First-principles data

formation of the HfI⁺/I⁻ ion pair in electron collisions with free HfI2 molecules by CCSD(T)//ωB97X-D3(BJ) (remark: not checked against measurements) -> thermodynamic energy threshold E_thr at 0 K 7.63 eV
bulk GaAs (F-43m) in which Bi substitutes for 6.25% of the As (N_Bi = 1.4×10²¹ cm⁻³), periodically repeated neutral dopants, lattice constants fixed at the undoped r2SCAN values, no SOC by r2SCAN meta-GGA (remark: not checked against measurements) -> rms electron–defect scattering matrix element of the dopant multiplied by supercell volume Ω, for q = 1.11 Å⁻¹ at 0.41 eV from the conduction band edge 26 eV Å³
Ta(CH3)2* decomposition to Ta(CH3)* and CH3* over the N-terminated (10-11) facet of epsilon-TaN by harmonic transition-state theory on optB88-vdW//rev-vdW-DF2 (remark: the same calculation in rev-vdW-DF2 missed its lab check on barriers) -> log10 of the forward rate constant in s⁻¹ at 200 °C 6.6, log10 of the forward rate constant in s⁻¹ at 300 °C 7.8, log10 of the forward rate constant in s⁻¹ at 400 °C 8.7, lg(k_rev/s⁻¹) at 300 °C, site-normalised, unit coverages 7.0
O-vacancy defect near the interface between Si2N2O and Si(001), within a-Si2N2O, 2.8 Å beyond interface 2, first shell of 2 Si by TASK (remark: one site in one model; one charge is only metastable; the same calculation in HSE06 missed its lab check) -> (+2/0) charge transition level above the Si VBM -0.02 eV, (+1/0) charge transition level above the Si VBM -0.57 eV
gallium zinc oxide (amorphous, 1 Ga per 1 Zn), Zn atom (bonded to 4 O; 3.86 Å from the defect) at an O vacancy (charge +2; the missing O was bonded to 2 Ga and 1 Zn; nearest metals Zn at 2.7 Å, Ga at 2.7 Å, Ga at 3.1 Å, Zn at 3.7 Å and Ga at 3.8 Å) by LAK on r²SCAN geometries (remark: such values missed their lab check; a learned potential made the glass) -> ⁶⁷Zn NQCC (C_Q) 19.3 MHz
gas-phase reaction In(iPr)3 → In(iPr)2 + iPr by a collision-limit estimate on PBE0-D3(BJ) (remark: not checked against measurements) -> log10 of the upper limit to the high-pressure-limit rate constant (s⁻¹) at 200 °C -2.7, log10 of the upper limit to the high-pressure-limit rate constant (s⁻¹) at 300 °C 1.2, log10 of the upper limit to the high-pressure-limit rate constant (s⁻¹) at 400 °C 3.9
beta-gallia, chromium-on-gallium substitution, at the Ga site with 6 O neighbors (average distance 2.00 Å), spin moment 2 μB in the +1 charge state and 3 μB in the 0 charge state by r2SCAN meta-GGA -> generalized coordinate change ΔQ, charge states +1/0 1.26 amu^½ Å, maximum ionic displacement between the +1 and 0 charge states 0.08 Å
Ge dangling bond bonded to two Si atoms and one Ge atom near the interface between SiO2 and fully relaxed Si0.75Ge0.25(001), 0.9 Å into the Si0.75Ge0.25 from interface 1, total charge 0, reaction: Ge• + H2 → Ge-H + H by RPBE (remark: one path at one site in one model; the released atom ends up bonded, not free; an end point may not be fully relaxed; the same calculation in HSE06 missed its lab check) -> initial-state energy relative to the isolated neutral dangling bond and gas-phase H2 0.21 eV, transition-state energy, ETS, with the bare neutral dangling bond and H2 in the gas phase as the energy zero 1.47 eV, final-state energy, EFS, with the bare neutral dangling bond and H2 in the gas phase as the energy zero 1.06 eV, reaction energy from isolated reactants to isolated products 1.51 eV
thermal ALD cycle for RuAl on the Al-terminated (100) face of RuAl (first half-cycle Ru(acac)3, second half-cycle Al(CH3)3), doses: 10 Pa for 2 s then 100 Pa for 10 s, with 5 s purges, acac: acetylacetonate by a mean-field microkinetic model on optB88-vdW//rev-vdW-DF2 (worse than guessing on published processes) (remark: this model missed its lab check; the model has no sink for the precursor's carbon, so any that stays limits growth; saturation is unsure, as dense layers rebuild the surface; no growth of RuAl, with solid C favoured; that may be false, as this functional puts deposition too far uphill) -> net Al atom uptake per ALD cycle at 100 °C 0.00 atoms/nm², net Ru atom uptake per ALD cycle at 100 °C 0.00 atoms/nm²
otherwise H-covered Si(110), band of the Ge-Cl stretch of Cl bonded to Ge (mixed with the motion of the slab's own bonds; one mode per cell) at the reacting site after the step SiH2Cl2(g) → SiH2Cl* + Cl* (at two bonded surface atoms (bare Ge and bare Ge)), 1.3 nm² cell by rev-vdW-DF2 (remark: not checked against measurements; the product may have lower forms; less sure, as it couples to atoms that were held) -> IIR per cell (E ⊥ surface) 2.9 km/mol
gas-phase reaction SiHMe(OEt)2 → SiMe(OEt) + EtOH by CCSD(T)//PBE0-D3(BJ) (remark: not checked against measurements) -> ΔH‡ (298 K), one step 328.9 kJ mol⁻¹
polar Pca2₁ phase of HfO2 with 6.25 cat.% In and compensating vacancies on 1.56% of O sites, (111) layer biaxially strained by -2%, one Hf30In2O63 quasirandom cell, no configurational averaging by DFT (PBEsol) (remark: not checked against measurements) -> cell length a 5.192 Å, lattice parameter b 4.993 Å, c 5.031 Å